Simulation summary

## NbNi8 (1 0 0) (I4/mmm), film 15.0 angstroms in thickness
HSE06 results
density of states N(E) averaged over approximately EF ± 0.2 eV: 0.274 states/eV per atom
degree of spin polarisation around EF: 18.25 %
largest on-site spin moment: 0.934 Bohr magnetons

## BiLa2S (10-10) (R-3m), film 7.6 angstroms in thickness
HSE06 results
density of states N(E) averaged over approximately EF ± 0.2 eV: 0.532 states/eV per atom

## Fe2MnNi (11-20) (P3m1), film 6.1 angstroms in thickness
HSE12s results
density of states N(E) averaged over approximately EF ± 0.2 eV: 0.288 states/eV per atom
degree of spin polarisation around EF: -0.52 %
largest on-site spin moment: 4.475 Bohr magnetons

## AsNi5 (1 1 0) (C2/m), film 8.1 angstroms in thickness
GGA-PBEsol results
density of states N(E) averaged over approximately EF ± 0.2 eV: 1.536 states/eV per atom

## Cu2Rh2Zn3 (0001) (R-3m), film 6.0 angstroms in thickness
r²SCAN+SOC results
density of states N(E) averaged over approximately EF ± 0.2 eV: 0.690 states/eV per atom

## CrAs2 (C2/m), (100) surface, 15.3 Å film
LDA results
density of states N(E) averaged over approximately EF ± 0.2 eV: 0.591 states/eV per atom
degree of spin polarisation around EF: -4.95 %
largest on-site spin moment: 1.496 Bohr magnetons

## LaSeSrTe (11-20) (R3m), film 4.4 angstroms in thickness
r²SCAN+rVV10 results
density of states N(E) averaged over approximately EF ± 0.2 eV: 0.933 states/eV per atom

## CCr2 (11-20) (R-3m), film 4.1 angstroms in thickness
HSE06 results
density of states N(E) averaged over approximately EF ± 0.2 eV: 0.555 states/eV per atom

## GaInZn (0 0 1) (C2/m), film 6.0 angstroms in thickness
r²SCAN results
remark: doubtful
density of states N(E) averaged over approximately EF ± 0.2 eV: 0.372 states/eV per atom

## rutile VO2 (P42/mnm), (100) surface, 4.5 Å film
PBEsol+U results
density of states N(E) averaged over approximately EF ± 0.2 eV: 0.143 states/eV per atom
degree of spin polarisation around EF: 100 %
largest on-site spin moment: 1.211 Bohr magnetons

## L10 CoNi (1 1 0) (P4/mmm), film 10.3 angstroms in thickness
WC results
density of states N(E) averaged over approximately EF ± 0.2 eV: 1.260 states/eV per atom
degree of spin polarisation around EF: -73.52 %
largest on-site spin moment: 1.911 Bohr magnetons

## Mo8Ti (I4/mmm)
vdW-DF3-opt1 results
density of states N(E) averaged over approximately EF ± 0.2 eV: 0.551 states/eV per atom

## Co2Ge (P4/nmm)
r²SCAN+rVV10 results
density of states N(E) averaged over approximately EF ± 0.2 eV: 0.704 states/eV per atom
degree of spin polarisation around EF: -38.19 %
largest on-site spin moment: 1.432 Bohr magnetons

## ZnInSn (F-43m)
HSE06 results
remark: doubtful
density of states N(E) averaged over approximately EF ± 0.2 eV: 0.426 states/eV per atom
average vF: 12.48 10⁵ m/s

## NbW4Mo (P3m1), (11-20) surface, 4.5 Å film
MS-B86bl results
density of states N(E) averaged over approximately EF ± 0.2 eV: 1.141 states/eV per atom

## Co2Ge2Y (1 0 0) (I4/mmm), film 3.9 angstroms in thickness
r²SCAN+rVV10 results
density of states N(E) averaged over approximately EF ± 0.2 eV: 0.914 states/eV per atom

## AlGa2Hf2 (Fdd2)
BLYP results
density of states N(E) averaged over approximately EF ± 0.2 eV: 0.520 states/eV per atom

## Rh2ScSi (1 0 0) (I4/mmm), film 8.2 angstroms in thickness
mBEEF results
density of states N(E) averaged over approximately EF ± 0.2 eV: 0.432 states/eV per atom

## O4TaV (0 1 0) (P2_1/c), film 9.4 angstroms in thickness
GGA-PBEsol results
density of states N(E) averaged over approximately EF ± 0.2 eV: 0.455 states/eV per atom
degree of spin polarisation around EF: 99.96 %
largest on-site spin moment: 1.644 Bohr magnetons

## Mg5Pd4Sn (1 1 0) (P4/mmm), film 4.4 angstroms in thickness
GGA-PBEsol results
density of states N(E) averaged over approximately EF ± 0.2 eV: 0.361 states/eV per atom

## InLu2Ni2, film with its surfaces parallel to the (100) planes, ≈7 Å thick, Lu → Sc substitution at the outermost Lu sites
HSE06 results
density of states N(E) averaged over approximately EF ± 0.2 eV: 0.389 states/eV per atom

## LaIrSn3, (100) film, about 10 Å thick (on the ordered crystal's own axes), with Al for the outermost Sn
HSE12 results
density of states N(E) averaged over approximately EF ± 0.2 eV: 0.377 states/eV per atom

## SrMgTiPt2 (I-4m2)
HSE06 results
density of states N(E) averaged over approximately EF ± 0.2 eV: 0.569 states/eV per atom

## Ca4Mg (I4/m)
HSE06 results
density of states N(E) averaged over approximately EF ± 0.2 eV: 0.884 states/eV per atom

## Al3Ge2NiY3 (10-10) (P-62m), film 11.9 angstroms in thickness
r²SCAN+rVV10 results
density of states N(E) averaged over approximately EF ± 0.2 eV: 0.291 states/eV per atom

## SrZn2Sn2 (P21/m), (010) surface, 9.0 Å film
HSE06 results
density of states N(E) averaged over approximately EF ± 0.2 eV: 0.242 states/eV per atom

## In2Nb5 (C2/m)
WC results
density of states N(E) averaged over approximately EF ± 0.2 eV: 0.924 states/eV per atom

## IrRhSi2Zn4 (11-20) (P-6m2), film 4.0 angstroms in thickness
GGA-PBEsol results
density of states N(E) averaged over approximately EF ± 0.2 eV: 0.612 states/eV per atom

## FeNZr3 (1 1 0) (Cmcm), film 12.5 angstroms in thickness
SG4 results
density of states N(E) averaged over approximately EF ± 0.2 eV: 0.759 states/eV per atom

## Al2Ir2La, film with its surfaces parallel to the (100) planes, around 8 Å in thickness, indices relative to the ordered structure's axes, outermost Al exchanged for Cd
HSE06 results
density of states N(E) averaged over approximately EF ± 0.2 eV: 0.358 states/eV per atom

## In2LaMgPd4 (11-20) (R-3m), film 9.1 angstroms in thickness
GGA-PBEsol results
density of states N(E) averaged over approximately EF ± 0.2 eV: 0.523 states/eV per atom

## Fe2Ni2PdPt2 (1 0 0) (C2/m), film 8.1 angstroms in thickness
rMS-RPBEl results
density of states N(E) averaged over approximately EF ± 0.2 eV: 0.763 states/eV per atom
degree of spin polarisation around EF: -56.51 %
largest on-site spin moment: 3.208 Bohr magnetons